Simulation summary

Q: What does LDA give for a nanosheet of ordered Sr0.25Ca0.75CdBr4 (remark: doubtful: it includes the strain energy of another functional's geometry)?
A: The ΔE_mix vs. isostructural 2D CaCdBr4 and 2D SrCdBr4 is 0.575 meV/atom.